DFT results

[OFR2] ScNi4Sb in F-43m, No. 216 (remark: doubtful: the average over energy may be far from the value at the Fermi level itself, and can even change the other way): mean density of states in a window of roughly ±0.2 eV centred on EF = 0.984 states/eV per atom
[optB88-vdW] BaZnGe in P6_3/mmc, No. 194, +1.6% isotropic strain within the (0001) plane: mean density of states in a window of roughly ±0.2 eV centred on EF = 0.226 states/eV per atom
[r²SCAN] Hf3TaC4 in Cmmm, No. 65: mean density of states in a window of roughly ±0.2 eV centred on EF = 0.171 states/eV per atom
[r²SCAN] Nb6WZn in I4/mmm, No. 139: mean density of states in a window of roughly ±0.2 eV centred on EF = 1.048 states/eV per atom
[vdW-DF2] ZrV2Al2 in P4/mbm, No. 127, lattice fixed to that of ZrTi2Al2: mean density of states in a window of roughly ±0.2 eV centred on EF = 1.117 states/eV per atom
[HSE] CuPt4 in I4/m, No. 87, +1.6% isotropic strain within the (001) plane: mean density of states in a window of roughly ±0.2 eV centred on EF = 0.576 states/eV per atom, strain energy per atom = 3.683 meV/atom, average in-plane normal stress (+ tensile, − compressive) = 2.547 GPa
[LDA] CaMg2Cd2 in I4/mmm, on the lattice of CaMg2Zn2: mean density of states in a window of roughly ±0.2 eV centred on EF = 0.503 states/eV per atom
[WC] Hf2VRu in P4/mmm, No. 123 (remark: not the ground state): mean density of states in a window of roughly ±0.2 eV centred on EF = 1.220 states/eV per atom, Fermi-surface average of vF = 3.259 10⁵ m/s, spin polarization near the Fermi level = -19.48 %, largest atomic spin magnetic moment = 0.927 Bohr magnetons
[HSE] HfNiCuSi2 in I-4m2, No. 119: mean density of states in a window of roughly ±0.2 eV centred on EF = 0.182 states/eV per atom, modulus of rigidity (Hill average) = 90.83 GPa, aggregate Young's modulus Y (VRH) = 231.8 GPa, elastic stiffness coefficient c11 = 259.3 GPa, elastic stiffness coefficient c12 = 117.4 GPa, elastic stiffness coefficient c13 = 129.3 GPa
[GGA-PBEsol] Hf3NbN4 in P-6m2, No. 187: mean density of states in a window of roughly ±0.2 eV centred on EF = 0.350 states/eV per atom, modulus of rigidity (Hill average) = 168.1 GPa, aggregate Young's modulus Y (VRH) = 423.2 GPa, elastic stiffness coefficient c11 = 545.2 GPa, elastic stiffness coefficient c12 = 158.1 GPa, elastic stiffness coefficient c13 = 165.9 GPa
[r²SCAN] Mo2Cu in I4/mmm, No. 139, lattice fixed to that of Mo2Al: mean density of states in a window of roughly ±0.2 eV centred on EF = 0.961 states/eV per atom, Fermi-surface average of vF = 3.287 10⁵ m/s, direction-averaged ωp = 5.239 eV, basal-plane Drude plasma energy ħω_p = 5.433 eV, Drude plasma frequency for light polarized along c = 4.827 eV, direction-averaged ρλ = 7.853 10⁻¹⁶ Ω m²
[GGA-PBEsol] Ti2PtAl3 in Cmmm: mean density of states in a window of roughly ±0.2 eV centred on EF = 0.674 states/eV per atom, modulus of rigidity (Hill average) = 76.96 GPa, aggregate Young's modulus Y (VRH) = 196.1 GPa, direction-averaged ωp = 3.726 eV, direction-averaged ρλ = 13.03 10⁻¹⁶ Ω m², Hill-averaged Poisson ratio = 0.274
[GGA-PBEsol] V2Al3 in C2/m, No. 12: mean density of states in a window of roughly ±0.2 eV centred on EF = 0.403 states/eV per atom, modulus of rigidity (Hill average) = 89.47 GPa, aggregate Young's modulus Y (VRH) = 220.2 GPa, Hill-averaged Poisson ratio = 0.231, longitudinal sound velocity vl (polycrystalline) = 7.740 km/s, polycrystalline shear wave velocity = 4.580 km/s
[HSE] SrYPt2Zn2 in P-3m1 (remark: doubtful): mean density of states in a window of roughly ±0.2 eV centred on EF = 0.650 states/eV per atom
[GGA-PBEsol] NbPtCu in P-6m2, No. 187: mean density of states in a window of roughly ±0.2 eV centred on EF = 0.656 states/eV per atom, Fermi-surface average of vF = 5.116 10⁵ m/s, modulus of rigidity (Hill average) = 85.52 GPa, aggregate Young's modulus Y (VRH) = 228.4 GPa, elastic stiffness coefficient c11 = 386.9 GPa, elastic stiffness coefficient c12 = 214.1 GPa
[LDA (VWN)] Ti2Pt3 in C2/m, No. 12: mean density of states in a window of roughly ±0.2 eV centred on EF = 0.859 states/eV per atom
[HSE03] ordered HgGa0.5Al0.5 in C2/m, No. 12: mean density of states in a window of roughly ±0.2 eV centred on EF = 0.354 states/eV per atom, modulus of rigidity (Hill average) = 12.95 GPa, aggregate Young's modulus Y (VRH) = 35.64 GPa, Hill-averaged Poisson ratio = 0.376, longitudinal sound velocity vl (polycrystalline) = 2.568 km/s, polycrystalline shear wave velocity = 1.147 km/s
[GGA-PBEsol] Ba3PtAu2Sb3 in R32, on the lattice of Ba3PtAu2As3: mean density of states in a window of roughly ±0.2 eV centred on EF = 0.201 states/eV per atom
[r²SCAN+SOC] SrAg2PbGe in Imm2, No. 44, lattice fixed to that of SrAg2GaGe: mean density of states in a window of roughly ±0.2 eV centred on EF = 0.296 states/eV per atom
[LDA] La2PdCuGe2 in P-6m2, No. 187: mean density of states in a window of roughly ±0.2 eV centred on EF = 0.596 states/eV per atom
[N12] La2AsTe in P4/mmm, No. 123, lattice fixed to that of La2AsSe: mean density of states in a window of roughly ±0.2 eV centred on EF = 0.438 states/eV per atom, Fermi-surface average of vF = 5.863 10⁵ m/s
[GGA-PBEsol] rocksalt InAs in Fm-3m, No. 225: mean density of states in a window of roughly ±0.2 eV centred on EF = 0.566 states/eV per atom, Fermi-surface average of vF = 8.433 10⁵ m/s, direction-averaged ωp = 7.311 eV, direction-averaged ρλ = 8.897 10⁻¹⁶ Ω m²
[GGA-PBEsol] Sc3Ni2Zn in P4/mmm, +2.4% biaxial strain in the (100) plane, other dimensions held: mean density of states in a window of roughly ±0.2 eV centred on EF = 0.709 states/eV per atom, strain energy per atom = 13.05 meV/atom, average in-plane normal stress (+ tensile, − compressive) = 5.070 GPa
[r²SCAN+rVV10] ordered Hf0.5Ti0.5SeTe in Pm, No. 6, +1.5% biaxial strain in (100), no Poisson relaxation: mean density of states in a window of roughly ±0.2 eV centred on EF = 0.284 states/eV per atom, strain energy per atom = 4.313 meV/atom, average in-plane normal stress (+ tensile, − compressive) = 1.739 GPa